Simulation summary

SiGeC6 (#115), (2,2) superlattice
functional: DFT-PBEsol
formation enthalpy: 0.62 eV per atom

RbLaHfZrO6 (#38), (2,2) superlattice
functional: SevenNet-0 (machine-learned potential)
formation enthalpy: -3.23 eV per atom

perovskite Ti3AlC
functional: DFT-PBE
remark: doubtful: it includes the strain energy of another functional's geometry
formation enthalpy: -0.62 eV per atom

Ti2NiCu (#129)
functional: PET-OMat-S (machine-learned potential)
formation enthalpy: -0.25 eV per atom

Ni3SeS (#155), (2,2) superlattice
functional: DFT-PBEsol
formation enthalpy: -0.39 eV per atom

TiPtGe2 (#31)
functional: optB88-vdW
formation enthalpy: -0.44 eV per atom

Fe2Co2PdPtNi2 (#47), (2,2) superlattice
functional: PET-OMat-S (machine-learned potential)
formation enthalpy: -0.09 eV per atom

NbRu2Al (#123)
functional: revPBE
remark: doubtful: it includes the strain energy of another functional's geometry
formation enthalpy: -0.57 eV per atom

WGeSi (#65)
functional: rSCAN
remark: doubtful: it includes the strain energy of another functional's geometry
formation enthalpy: -0.07 eV per atom

CeYCu2Zn2P4 (#6), (1,1) superlattice
functional: DFT (LDA)
remark: doubtful: it includes the strain energy of another functional's geometry
formation enthalpy: -0.75 eV per atom

Li2TaNbN2Cl2 (#187), (1,1) superlattice
functional: PET-MAD-S 1.6 (machine-learned potential)
formation enthalpy: -1.07 eV per atom

In3AlP2Sb2 (Pmm2)
functional: DFT-PBEsol
formation enthalpy: -0.13 eV per atom

In3GaTe2S2 (#156)
functional: MACE-MPA-0+D3(BJ) (machine-learned potential)
formation enthalpy: -0.39 eV per atom

FeSb2 (#58)
functional: DFT-PBE
formation enthalpy: -0.03 eV per atom
measured: formation enthalpy = -15.1 kJ/mol (298 K)

Y2AlN3 (Immm)
functional: DFT-PBE
formation enthalpy: -1.31 eV per atom

La4Sb2F4BrCl (Pmm2), 2 + 2 superlattice
functional: SevenNet-0 (machine-learned potential)
formation enthalpy: -2.65 eV per atom

CaMgCd2Cl8 (#11), (2,2) superlattice
functional: revPBE+D3(BJ)
remark: doubtful: it includes the strain energy of another functional's geometry
formation enthalpy: -1.73 eV per atom

In2AlNSb2 (I-4m2)
functional: DFT (LDA)
formation enthalpy: 0.04 eV per atom

HfZrS2TeSe (Pm), 2 + 2 superlattice
functional: DFT-r2SCAN
remark: doubtful: it includes the strain energy of another functional's geometry
formation enthalpy: -1.53 eV per atom

Hf4CN3 (#12)
functional: DFT-r2SCAN
formation enthalpy: -1.84 eV per atom

Ba2SnGeO6 (#123), (1,1) superlattice
functional: DFT-PBEsol
formation enthalpy: -2.26 eV per atom

In2AlGaAs2Bi2 (Pmm2), 1 + 1 superlattice
functional: DFT-r2SCAN
remark: doubtful: it includes the strain energy of another functional's geometry
formation enthalpy: -0.18 eV per atom

WVSeSTe2 (P3m1), 1 + 1 superlattice
functional: DFT-r2SCAN
remark: doubtful: it includes the strain energy of another functional's geometry
formation enthalpy: -0.48 eV per atom

KLiClI (#160)
functional: DFT-PBE
formation enthalpy: -1.60 eV per atom

AgAuYTlO4 (#156), (1,1) superlattice
functional: BLYP
remark: doubtful: it includes the strain energy of another functional's geometry
formation enthalpy: -1.41 eV per atom

Zr2N (P42/mnm)
functional: DFT-PBE
remark: doubtful: it includes the strain energy of another functional's geometry
formation enthalpy: -1.38 eV per atom

orthorhombic PdGe
functional: PET-OMAD-S (machine-learned potential)
formation enthalpy: -0.52 eV per atom

PdCoSi2 (#59)
functional: DFT (LDA)
remark: doubtful: it includes the strain energy of another functional's geometry
formation enthalpy: -0.49 eV per atom

Ge2TeS3 (#5)
functional: DFT-PBE
formation enthalpy: -0.23 eV per atom

CoNiCu (#156)
functional: DFT-PBEsol
formation enthalpy: 0.06 eV per atom

Cs2SnBr3Cl3 (#166), (2,2) superlattice
functional: DFT-r2SCAN
formation enthalpy: -1.67 eV per atom

PdAuBi8 (C222)
functional: SCAN
remark: doubtful: it includes the strain energy of another functional's geometry
formation enthalpy: 0.03 eV per atom